Relaxed structures from a DFT study of these cases:
- a C dangling bond (backed by three C, a C on a Si site of the top layer) with added O near the interface of SiO2 on the polar faces of 4H-SiC (model 4)
- a C dangling bond (backed by three C, a C on a Si site of the top layer) near the interface of SiO2 on the polar faces of 4H-SiC (model 4)

They can include metastable forms and reference structures, such as a clean host or a free molecule. Learned potentials proposed many of the starting structures, and made any amorphous part.

A periodic cell (C92H7O63Si118, charge +1, net moment 2 μB), relaxed in r2SCAN:
280
Lattice="11.0972 0 0 -0.4268 11.089 0 -0.2095 -0.4619 25.8273" pbc="T T T"
C 10.214 9.212 0.55
C 8.883 4.121 0.639
C 1.645 0.392 0.705
C 9.737 1.123 0.712
C 6.711 1.918 0.683
C 0.76 3.328 0.707
C 7.177 9.961 0.674
C 4.182 10.666 0.737
C 3.767 2.575 0.823
C 5.921 4.713 0.8
C 2.946 5.534 0.773
C -0.045 6.278 0.755
C 8.045 7.032 0.783
C 5.07 7.735 0.821
C 2.185 8.561 0.756
Si 6.314 0.155 1.25
Si 0.349 1.609 1.337
Si 8.449 2.374 1.29
Si 2.474 3.817 1.348
Si 10.591 4.568 1.335
Si 1.677 6.79 1.297
Si 9.768 7.523 1.302
Si 0.8 9.75 1.304
Si 8.92 10.46 1.251
Si 3.346 0.842 1.37
Si 7.627 5.306 1.365
Si 4.642 6.008 1.357
Si 6.769 8.239 1.376
Si 5.442 3.055 1.51
Si 3.842 8.976 1.51
C 6.352 0.128 3.192
C 0.364 1.598 3.229
C 8.472 2.348 3.208
C 10.602 4.557 3.231
C 1.663 6.791 3.214
C 9.765 7.524 3.212
C 0.796 9.726 3.21
C 8.913 10.461 3.177
C 3.356 0.846 3.262
C 5.478 3.059 3.345
C 2.49 3.812 3.25
C 7.624 5.294 3.257
C 4.657 6.017 3.259
C 6.777 8.256 3.261
C 3.812 8.987 3.344
Si 9.752 1.102 3.837
Si -0.052 6.29 3.842
Si 10.186 9.237 3.845
Si 7.206 9.984 3.845
Si 1.644 0.362 3.863
Si 6.782 1.831 3.882
Si 3.761 2.572 3.908
Si 0.784 3.323 3.865
Si 8.904 4.06 3.868
Si 5.927 4.796 3.908
Si 2.934 5.54 3.86
Si 8.064 7.022 3.87
Si 5.089 7.74 3.911
Si 2.078 8.498 3.879
Si 4.232 10.726 3.893
C 9.751 1.103 5.738
C 2.929 5.545 5.748
C -0.06 6.286 5.736
C 10.183 9.245 5.74
C 7.202 9.985 5.745
C 1.646 0.367 5.753
C 6.779 1.837 5.774
C 3.774 2.579 5.783
C 0.784 3.321 5.751
C 8.902 4.057 5.756
C 5.924 4.799 5.783
C 8.054 7.02 5.759
C 5.076 7.754 5.783
C 2.071 8.505 5.76
C 4.225 10.726 5.776
Si 8.057 0.608 6.404
Si 5.07 1.353 6.418
Si 2.067 2.096 6.397
Si 10.178 2.823 6.391
Si 7.204 3.562 6.41
Si 4.209 4.307 6.394
Si 1.218 5.048 6.372
Si 9.334 5.782 6.383
Si 6.349 6.521 6.411
Si 3.359 7.269 6.389
Si 0.364 8.009 6.384
Si 8.479 8.748 6.384
Si 5.503 9.486 6.406
Si 2.509 10.231 6.392
Si 10.61 10.968 6.384
C -0.056 -0.112 8.28
C 8.054 0.609 8.302
C 5.067 1.353 8.317
C 2.068 2.109 8.284
C 10.172 2.823 8.291
C 7.201 3.563 8.307
C 4.209 4.306 8.275
C 1.216 5.051 8.255
C 9.325 5.781 8.275
C 6.334 6.519 8.296
C 3.356 7.274 8.272
C 0.363 8.013 8.277
C 8.476 8.747 8.28
C 5.501 9.486 8.305
C 2.511 10.237 8.282
Si 1.657 0.389 8.905
Si 9.752 1.099 8.942
Si 6.778 1.841 8.947
Si 3.776 2.591 8.918
Si 0.775 3.339 8.908
Si 8.907 4.062 8.936
Si 5.908 4.789 8.922
Si 2.926 5.543 8.876
Si -0.064 6.277 8.888
Si 8.039 7.016 8.898
Si 5.058 7.762 8.924
Si 2.078 8.51 8.895
Si 10.181 9.257 8.901
Si 7.209 9.978 8.94
Si 4.216 10.711 8.942
C 2.927 5.538 10.732
C 1.674 0.404 10.78
C 9.753 1.093 10.848
C 6.784 1.834 10.841
C 3.774 2.593 10.809
C 0.762 3.347 10.789
C 8.908 4.066 10.838
C 5.898 4.772 10.81
C -0.06 6.277 10.76
C 8.033 7.009 10.766
C 5.056 7.756 10.817
C 2.079 8.511 10.769
C 10.191 9.263 10.779
C 7.217 9.973 10.841
C 4.223 10.7 10.845
Si 9.754 7.522 11.34
Si 0.371 1.621 11.424
Si 2.47 3.834 11.397
Si 7.595 5.285 11.431
Si 4.611 6.019 11.408
Si 1.653 6.774 11.356
Si 6.773 8.248 11.441
Si 0.814 9.772 11.38
Si 6.364 0.108 11.489
Si 3.388 0.878 11.451
Si 8.489 2.345 11.496
Si 5.472 3.039 11.464
Si 10.602 4.595 11.501
Si 3.761 8.97 11.485
Si 8.917 10.449 11.525
C 2.285 3.991 13.223
C 1.662 6.781 13.192
C 9.737 7.534 13.155
C 0.853 9.847 13.222
C 0.375 1.636 13.281
C 7.534 5.27 13.309
C 4.584 6.002 13.278
C 6.779 8.233 13.329
C 6.38 0.093 13.39
C 3.486 0.945 13.37
C 8.506 2.353 13.416
C 5.403 2.938 13.385
C 3.746 8.935 13.45
C 10.571 4.649 13.504
C 8.93 10.419 13.547
Si 8.094 7.006 13.837
Si 1.702 0.457 13.913
Si 5.793 4.745 13.94
Si 2.883 5.57 13.903
Si 5.097 7.677 13.944
Si 9.812 1.102 14.018
Si 6.823 1.813 14.031
C 4.137 2.232 14.014
Si 0.752 3.341 13.994
Si 8.829 4.123 14.04
Si -0.017 6.51 13.95
Si 1.89 8.468 13.953
Si 10.354 9.125 13.954
Si 4.239 10.662 13.987
Si 7.162 9.916 14.085
O 3.778 2.565 15.122
C 0.372 8.04 15.172
O 8.434 6.965 15.443
O 1.508 0.492 15.546
O 2.798 5.528 15.524
O 10.063 1.191 15.648
O 0.794 3.074 15.627
O 5.653 4.902 15.556
O 5.369 7.496 15.558
O 4.269 10.584 15.62
O 6.976 1.89 15.652
O 8.572 4.34 15.664
O 6.795 9.845 15.71
Si 0.464 1.573 16.204
H 0.356 8.097 16.254
Si 8.444 5.738 16.514
Si 5.6 6.207 16.54
Si 5.47 10.176 16.64
Si 2.889 5.507 17.138
Si 6.74 1.833 17.253
O 7.038 6.031 17.321
O 9.78 5.73 17.405
O 4.296 6.278 17.501
O 6.234 0.347 17.579
O 5.574 2.879 17.601
O 1.433 6.101 17.559
O 0.559 1.49 17.787
O 4.899 9.157 17.782
O 3.196 4.108 17.888
O 8.045 1.988 18.216
Si -0.037 6.208 18.252
Si 4.471 3.428 18.639
O -0.375 7.765 18.58
O 10.498 10.39 19.142
Si 0.241 0.883 19.247
Si 4.583 9.598 19.326
O 3.932 -0.289 19.454
O 3.763 2.265 19.463
O 0.026 5.239 19.569
Si -0.022 8.957 19.617
O 5.366 4.322 19.683
O 1.582 8.995 19.746
O 10.124 1.783 19.848
Si 8.504 1.97 19.787
O 5.954 9.993 20.025
O 1.595 0.932 20.132
Si 3.215 0.957 20.182
O 2.242 6.458 20.243
O 4.027 8.347 20.201
O 7.91 3.384 20.365
Si 2.522 8.013 20.623
O 7.95 0.769 20.741
Si 6.43 3.892 20.841
Si 1.072 5.447 20.767
O 8.259 9.283 20.941
O -0.513 8.493 21.095
Si 7.069 10.351 21.091
O 1.8 4.146 21.41
O 5.811 2.597 21.585
O 8.574 6.751 21.717
O 3.659 1.072 21.751
Si 9.157 8.26 21.793
O 6.541 5.137 21.869
O 0.385 6.169 22.046
O 2.137 8.212 22.204
Si 4.577 2.159 22.505
O 6.561 10.079 22.613
Si 7.487 6.106 22.736
O 3.794 3.508 22.946
Si 2.451 4.369 22.897
Si 1.388 7.019 23.026
O 2.616 5.951 23.301
O 6.637 7.376 23.375
O 9.186 8.555 23.405
Si 6.252 8.944 23.727
O 5.205 1.54 23.88
O 8.235 5.18 23.887
O 7.658 2.549 24.047
O 4.645 9.03 23.953
O 2.971 -0.34 24.14
O 0.987 1.432 24.106
O 10.125 3.266 24.089
O 1.49 3.925 24.096
O -0.019 10.058 24.072
O 0.339 7.465 24.183
Si 10.377 8.675 24.504
Si 8.653 3.737 24.566
Si 1.472 0.005 24.67
Si 0.475 2.85 24.683
Si 6.271 2.276 24.849
Si 3.469 9.63 24.867
O 7.043 9.463 25.054
O 5.743 3.838 25.215
O 2.455 8.333 25.203
H 9.535 0.671 25.439
H 2.772 5.082 25.509
H -0.257 5.8 25.488
H 7.797 6.569 25.519
H 3.624 2.124 25.557
H 4.802 7.281 25.555

A periodic cell (C92H7O63Si118, charge +1), relaxed in r2SCAN:
280
Lattice="11.0972 0 0 -0.4268 11.089 0 -0.2095 -0.4619 25.8273" pbc="T T T"
C 10.208 9.209 0.557
C 1.639 0.389 0.714
C 9.732 1.119 0.721
C 6.708 1.915 0.694
C 0.757 3.326 0.714
C 8.88 4.117 0.65
C 7.17 9.96 0.686
C 4.175 10.663 0.746
C 3.763 2.571 0.833
C 5.916 4.713 0.814
C 2.941 5.531 0.783
C -0.049 6.275 0.766
C 8.04 7.029 0.794
C 5.065 7.733 0.83
C 2.177 8.558 0.768
Si 6.31 0.149 1.256
Si 0.346 1.604 1.343
Si 8.446 2.369 1.299
Si 10.589 4.565 1.342
Si 1.674 6.785 1.305
Si 9.764 7.516 1.309
Si 0.798 9.743 1.31
Si 8.914 10.455 1.256
Si 3.343 0.838 1.376
Si 2.473 3.814 1.355
Si 7.622 5.301 1.373
Si 4.639 6.003 1.363
Si 6.764 8.236 1.383
Si 5.44 3.054 1.517
Si 3.836 8.969 1.515
C 6.343 0.127 3.2
C 0.357 1.596 3.238
C 8.464 2.348 3.216
C 10.597 4.555 3.24
C 1.656 6.788 3.225
C 9.758 7.521 3.221
C 0.789 9.723 3.219
C 8.905 10.459 3.185
C 3.349 0.845 3.27
C 2.485 3.811 3.26
C 7.618 5.292 3.267
C 4.65 6.016 3.27
C 6.769 8.255 3.271
C 5.471 3.059 3.354
C 3.804 8.984 3.353
Si 9.743 1.101 3.836
Si -0.059 6.289 3.846
Si 10.177 9.236 3.846
Si 7.195 9.984 3.846
Si 1.636 0.36 3.864
Si 6.773 1.832 3.884
Si 3.753 2.572 3.91
Si 0.777 3.322 3.867
Si 8.897 4.06 3.871
Si 5.919 4.797 3.911
Si 2.926 5.54 3.864
Si 8.055 7.023 3.872
Si 5.079 7.741 3.916
Si 2.07 8.496 3.883
Si 4.223 10.725 3.894
C 9.742 1.101 5.742
C -0.065 6.282 5.746
C 10.174 9.24 5.745
C 1.638 0.363 5.76
C 6.771 1.837 5.779
C 3.769 2.577 5.791
C 0.779 3.319 5.759
C 8.897 4.056 5.765
C 5.918 4.799 5.792
C 2.923 5.541 5.759
C 8.047 7.019 5.767
C 5.066 7.753 5.796
C 2.065 8.499 5.771
C 7.19 9.984 5.752
C 4.215 10.723 5.783
Si 8.045 0.608 6.4
Si 5.063 1.351 6.413
Si 2.059 2.093 6.392
Si 10.171 2.822 6.388
Si 7.197 3.563 6.408
Si 4.203 4.307 6.393
Si 1.212 5.046 6.374
Si 9.326 5.783 6.383
Si 6.34 6.523 6.411
Si 3.349 7.263 6.395
Si 0.355 8.007 6.383
Si 8.467 8.75 6.38
Si 5.49 9.487 6.407
Si 2.5 10.226 6.391
Si 10.596 10.965 6.374
C 11.022 -0.117 8.273
C 8.038 0.61 8.305
C 5.064 1.348 8.319
C 2.064 2.101 8.289
C 10.169 2.819 8.297
C 7.197 3.565 8.313
C 4.208 4.302 8.284
C 1.212 5.044 8.268
C 9.321 5.783 8.283
C 6.327 6.525 8.303
C 3.347 7.259 8.293
C 0.353 8.009 8.285
C 8.459 8.752 8.28
C 5.483 9.488 8.32
C 2.499 10.227 8.291
Si 1.636 0.375 8.877
Si 9.738 1.094 8.927
Si 6.771 1.845 8.943
Si 3.782 2.584 8.897
Si 0.774 3.33 8.9
Si 8.907 4.062 8.928
Si 5.91 4.795 8.915
Si 2.922 5.523 8.887
Si -0.066 6.272 8.887
Si 8.034 7.022 8.89
Si 5.048 7.761 8.928
Si 2.07 8.496 8.898
Si 10.165 9.252 8.888
Si 7.193 9.982 8.939
Si 4.199 10.713 8.941
C 1.63 0.384 10.755
C 9.726 1.087 10.836
C 3.782 2.577 10.8
C 0.763 3.331 10.804
C 8.914 4.069 10.839
C 5.907 4.792 10.812
C 2.926 5.503 10.776
C -0.057 6.272 10.769
C 8.029 7.026 10.763
C 5.041 7.765 10.831
C 2.071 8.49 10.785
C 10.167 9.258 10.772
C 7.187 9.987 10.85
C 6.772 1.852 10.854
C 4.191 10.714 10.877
Si 9.754 7.517 11.331
Si 3.313 0.873 11.39
Si 0.333 1.597 11.397
Si 2.476 3.774 11.376
Si 7.62 5.307 11.413
Si 4.621 6.027 11.415
Si 1.657 6.747 11.376
Si 6.762 8.258 11.44
Si 0.788 9.741 11.354
Si 6.341 0.134 11.499
Si 8.488 2.351 11.489
Si 5.484 3.073 11.457
Si 10.611 4.589 11.488
Si 3.745 8.977 11.499
Si 8.895 10.444 11.515
C 9.771 7.518 13.15
C 1.718 6.676 13.225
C 0.826 9.77 13.198
C 0.319 1.59 13.257
C 2.538 3.605 13.318
C 7.638 5.333 13.291
C 4.614 6.024 13.29
C 6.773 8.253 13.336
C 6.339 0.159 13.404
C 3.276 1.019 13.358
C 8.536 2.37 13.413
C 5.64 3.124 13.423
C 10.647 4.619 13.503
C 3.728 9.002 13.477
C 8.904 10.41 13.552
C 3.403 2.453 13.688
Si 8.129 7.053 13.834
Si 1.561 0.364 13.864
Si 5.942 4.896 13.927
Si 2.957 5.434 13.911
Si 9.776 1.09 14.011
Si 0.758 3.259 13.97
Si 8.881 4.139 14.038
Si 0.013 6.483 13.955
Si 5.081 7.728 13.958
Si 1.904 8.42 13.954
Si 10.338 9.096 13.959
Si 4.185 10.784 14.014
Si 6.88 1.854 14.053
Si 7.119 9.944 14.085
O 4.486 2.758 14.381
C 0.379 8.018 15.172
O 8.441 7.01 15.446
O 1.456 0.417 15.508
O 5.746 4.974 15.541
O 2.834 5.368 15.528
O 10.038 1.189 15.643
O 0.846 2.998 15.602
O 5.346 7.54 15.573
O 4.221 10.697 15.646
O 7.026 1.909 15.672
O 8.606 4.383 15.655
O 6.736 9.878 15.705
Si 0.445 1.517 16.198
H 0.383 8.068 16.254
Si 8.465 5.78 16.515
Si 5.629 6.256 16.548
Si 5.428 10.229 16.646
Si 2.908 5.48 17.144
Si 6.751 1.859 17.266
O 7.065 6.088 17.336
O 9.803 5.755 17.4
O 1.453 6.097 17.525
O 4.307 6.27 17.485
O 6.229 0.38 17.594
O 5.562 2.904 17.563
O 0.566 1.449 17.775
O 4.862 9.192 17.772
O 3.206 4.1 17.927
O 8.04 2.019 18.241
Si -0.007 6.216 18.249
O -0.332 7.773 18.576
Si 4.498 3.428 18.661
O 10.508 10.386 19.162
Si 0.249 0.877 19.256
Si 4.585 9.605 19.336
O 3.934 -0.287 19.475
O 3.806 2.252 19.471
O 0.059 5.238 19.555
Si -0.006 8.954 19.637
O 5.409 4.315 19.686
O 10.136 1.787 19.84
Si 8.515 1.973 19.811
O 1.595 9.008 19.772
O 5.973 9.992 20.005
O 1.608 0.954 20.127
Si 3.227 0.963 20.202
O 2.255 6.465 20.234
O 4.041 8.348 20.206
O 7.935 3.383 20.407
Si 2.536 8.015 20.639
O 7.965 0.759 20.744
Si 1.094 5.449 20.768
Si 6.449 3.887 20.872
O 8.265 9.274 20.942
O -0.513 8.476 21.099
Si 7.075 10.341 21.093
O 1.825 4.149 21.407
O 5.815 2.588 21.592
O 8.573 6.744 21.727
O 3.658 1.079 21.768
Si 9.157 8.252 21.805
O 6.54 5.135 21.89
O 0.4 6.168 22.041
O 2.148 8.205 22.216
Si 4.585 2.159 22.526
O 6.552 10.069 22.606
Si 7.488 6.106 22.757
Si 2.458 4.366 22.906
O 3.806 3.513 22.953
Si 1.392 7.016 23.041
O 2.619 5.947 23.311
O 6.633 7.377 23.381
O 9.186 8.554 23.411
Si 6.245 8.944 23.738
O 5.211 1.535 23.892
O 8.237 5.18 23.901
O 4.638 9.033 23.954
O 2.967 -0.342 24.148
O 0.98 1.426 24.112
O 7.657 2.55 24.054
O 10.124 3.266 24.096
O 1.488 3.913 24.091
O -0.018 10.051 24.077
O 0.331 7.458 24.184
Si 10.374 8.672 24.518
Si 8.653 3.735 24.582
Si 1.467 0.001 24.682
Si 0.472 2.845 24.693
Si 6.274 2.276 24.866
Si 3.463 9.626 24.878
O 7.038 9.464 25.058
O 5.739 3.834 25.224
O 2.451 8.328 25.206
H 9.529 0.669 25.448
H 2.767 5.079 25.519
H -0.262 5.796 25.498
H 7.791 6.567 25.531
H 3.621 2.122 25.567
H 4.796 7.278 25.564

A periodic cell (C92H7O63Si118, charge +1), relaxed in HSE06:
280
Lattice="11.0972 0 0 -0.4268 11.089 0 -0.2095 -0.4619 25.8273" pbc="T T T"
C 10.216 9.211 0.572
C 1.646 0.392 0.737
C 9.738 1.122 0.739
C 6.71 1.916 0.706
C 0.761 3.329 0.734
C 8.884 4.122 0.663
C 7.176 9.958 0.683
C 5.923 4.712 0.825
C 2.946 5.532 0.803
C -0.04 6.281 0.785
C 8.048 7.028 0.812
C 2.186 8.562 0.783
C 4.181 10.663 0.769
C 3.77 2.572 0.855
C 5.071 7.734 0.851
Si 6.319 0.148 1.269
Si 8.45 2.372 1.31
Si 1.683 6.79 1.327
Si 9.771 7.52 1.328
Si 0.805 9.744 1.328
Si 8.92 10.455 1.267
Si 3.35 0.839 1.397
Si 0.351 1.607 1.363
Si 2.479 3.816 1.375
Si 10.594 4.569 1.358
Si 7.627 5.302 1.393
Si 4.647 6.002 1.381
Si 6.772 8.238 1.398
Si 5.447 3.054 1.536
Si 3.843 8.969 1.538
C 6.355 0.126 3.21
C 8.473 2.348 3.227
C 1.666 6.79 3.241
C 9.768 7.524 3.236
C 0.799 9.724 3.234
C 8.915 10.459 3.194
C 3.358 0.845 3.287
C 0.367 1.597 3.253
C 2.493 3.811 3.276
C 10.605 4.557 3.254
C 7.627 5.292 3.283
C 4.66 6.014 3.284
C 6.78 8.255 3.283
C 5.481 3.057 3.372
C 3.814 8.984 3.372
Si 9.753 1.102 3.847
Si 1.645 0.361 3.877
Si 6.785 1.83 3.894
Si 3.762 2.572 3.923
Si 0.785 3.323 3.88
Si 8.907 4.059 3.882
Si 5.928 4.796 3.923
Si 2.935 5.541 3.876
Si -0.05 6.29 3.857
Si 8.065 7.023 3.882
Si 5.09 7.739 3.925
Si 2.079 8.498 3.896
Si 10.187 9.239 3.858
Si 7.208 9.983 3.855
Si 4.235 10.726 3.905
C 1.651 0.366 5.77
C 9.757 1.101 5.753
C 6.785 1.833 5.789
C 3.779 2.576 5.802
C 0.789 3.32 5.769
C 8.909 4.053 5.774
C 5.929 4.796 5.801
C 2.934 5.542 5.767
C -0.055 6.283 5.753
C 8.059 7.017 5.775
C 5.08 7.75 5.801
C 2.076 8.502 5.78
C 10.188 9.243 5.755
C 7.207 9.981 5.758
C 4.231 10.723 5.792
Si 8.063 0.604 6.405
Si 5.075 1.351 6.42
Si 2.069 2.095 6.402
Si 10.184 2.821 6.4
Si 7.209 3.56 6.413
Si 4.213 4.307 6.398
Si 1.222 5.047 6.379
Si 9.337 5.78 6.387
Si 6.353 6.519 6.415
Si 3.362 7.265 6.397
Si 0.367 8.008 6.388
Si 8.484 8.746 6.387
Si 5.508 9.483 6.407
Si 2.514 10.229 6.395
Si 10.613 10.966 6.388
C -0.048 -0.115 8.289
C 8.065 0.602 8.307
C 5.076 1.348 8.326
C 2.074 2.108 8.297
C 10.184 2.82 8.309
C 7.209 3.558 8.315
C 4.215 4.303 8.287
C 1.221 5.048 8.268
C 9.331 5.777 8.282
C 6.34 6.514 8.306
C 3.361 7.265 8.288
C 0.369 8.01 8.285
C 8.484 8.741 8.286
C 5.51 9.479 8.311
C 2.518 10.233 8.29
Si 1.666 0.384 8.895
Si 9.763 1.094 8.938
Si 6.792 1.832 8.931
Si 3.785 2.588 8.903
Si 0.788 3.34 8.915
Si 8.917 4.058 8.931
Si 5.917 4.783 8.912
Si 2.929 5.533 8.88
Si -0.059 6.273 8.88
Si 8.048 7.009 8.892
Si 5.064 7.755 8.919
Si 2.084 8.505 8.889
Si 10.189 9.252 8.896
Si 7.22 9.969 8.932
Si 4.227 10.701 8.927
C 1.682 0.404 10.784
C 9.764 1.088 10.85
C 6.803 1.821 10.836
C 3.791 2.583 10.811
C 0.78 3.355 10.819
C 8.914 4.062 10.84
C 5.904 4.768 10.815
C 2.925 5.523 10.755
C -0.06 6.278 10.756
C 8.038 7.003 10.764
C 5.061 7.749 10.818
C 2.085 8.51 10.769
C 10.2 9.262 10.778
C 7.228 9.963 10.835
C 4.239 10.687 10.841
Si 1.65 6.774 11.339
Si 9.758 7.521 11.325
Si 3.406 0.854 11.391
Si 0.376 1.622 11.417
Si 5.505 3.025 11.403
Si 2.492 3.818 11.418
Si 7.606 5.282 11.422
Si 4.613 6.016 11.399
Si 6.782 8.238 11.428
Si 0.82 9.768 11.372
Si 6.384 0.091 11.47
Si 8.508 2.339 11.487
Si 10.603 4.603 11.49
Si 3.767 8.957 11.476
Si 8.928 10.441 11.515
C 9.731 7.543 13.14
C 1.644 6.798 13.174
C 0.864 9.872 13.22
C 0.376 1.652 13.275
C 2.36 3.915 13.349
C 7.521 5.261 13.303
C 4.568 5.997 13.269
C 6.781 8.221 13.318
C 6.406 0.071 13.372
C 3.536 0.965 13.359
C 8.516 2.348 13.412
C 5.417 2.889 13.38
C 3.745 8.936 13.449
C 10.556 4.674 13.488
C 8.938 10.41 13.538
C 4.097 2.298 13.671
Si 8.095 7.001 13.823
Si 1.703 0.488 13.892
Si 5.779 4.75 13.92
Si 2.852 5.629 13.894
Si -0.032 6.53 13.934
Si 5.1 7.673 13.928
Si 1.884 8.482 13.938
Si 10.355 9.133 13.934
Si 9.819 1.089 14.003
Si 6.852 1.769 14.016
Si 0.684 3.366 13.989
Si 8.82 4.127 14.025
Si 4.284 10.653 13.968
Si 7.175 9.893 14.07
O 3.271 3.129 14.253
C 0.371 8.05 15.151
O 8.449 6.954 15.425
O 1.573 0.566 15.527
O 5.622 4.871 15.537
O 2.782 5.572 15.513
O 5.376 7.472 15.537
O 10.086 1.149 15.631
O 6.972 1.878 15.634
O 0.743 3.093 15.618
O 8.58 4.337 15.648
O 4.289 10.614 15.601
O 6.787 9.82 15.69
Si 0.465 1.58 16.193
H 0.349 8.11 16.232
Si 8.454 5.733 16.498
Si 5.596 6.186 16.517
Si 5.476 10.166 16.628
Si 2.887 5.515 17.127
Si 6.743 1.816 17.241
O 7.036 6.01 17.283
O 9.78 5.729 17.399
O 5.527 2.819 17.548
O 4.299 6.276 17.482
O 6.278 0.322 17.564
O 1.431 6.082 17.563
O 0.559 1.482 17.772
O 3.219 4.098 17.832
O 4.871 9.171 17.769
O 8.023 2.007 18.216
Si -0.04 6.205 18.255
Si 4.473 3.41 18.617
O -0.367 7.764 18.562
O 10.505 10.383 19.119
Si 0.239 0.873 19.235
Si 4.573 9.598 19.327
O 3.738 2.275 19.448
O 3.942 -0.275 19.471
O 5.402 4.292 19.633
O 0.016 5.246 19.573
Si -0.027 8.951 19.61
O 1.573 8.992 19.746
O 10.11 1.758 19.825
Si 8.493 1.957 19.788
O 5.955 9.961 20.019
O 1.592 0.932 20.118
Si 3.21 0.969 20.19
O 2.225 6.456 20.244
O 4.008 8.344 20.184
O 7.916 3.37 20.373
Si 2.509 8.009 20.625
O 7.925 0.754 20.726
Si 6.438 3.895 20.832
Si 1.055 5.455 20.779
O 8.258 9.29 20.958
O 10.567 8.491 21.077
Si 7.053 10.337 21.1
O 1.772 4.154 21.424
O 5.798 2.618 21.581
O 8.571 6.761 21.737
O 3.654 1.104 21.751
O 6.548 5.154 21.836
Si 9.155 8.266 21.809
O 0.37 6.186 22.048
O 2.13 8.207 22.201
Si 4.574 2.185 22.516
O 6.537 10.064 22.616
Si 7.479 6.107 22.744
O 3.785 3.533 22.934
Si 2.431 4.372 22.908
Si 1.376 7.025 23.032
O 2.591 5.951 23.304
O 6.626 7.375 23.378
O 9.202 8.566 23.413
Si 6.239 8.938 23.748
O 5.203 1.575 23.887
O 8.211 5.169 23.89
O 4.636 9.03 23.981
O 0.976 1.427 24.14
O 7.657 2.548 24.078
O 10.123 3.276 24.118
O 1.489 3.911 24.11
O -0.016 10.062 24.103
O 2.969 -0.343 24.175
O 0.339 7.473 24.191
Si 10.38 8.681 24.529
Si 8.648 3.739 24.592
Si 1.471 0.006 24.707
Si 0.47 2.848 24.713
Si 6.269 2.284 24.879
Si 3.463 9.625 24.906
O 7.033 9.443 25.071
O 2.454 8.333 25.242
O 5.745 3.838 25.254
H 9.54 0.673 25.467
H 2.767 5.079 25.54
H -0.249 5.808 25.519
H 7.8 6.558 25.549
H 3.629 2.12 25.59
H 4.799 7.283 25.586
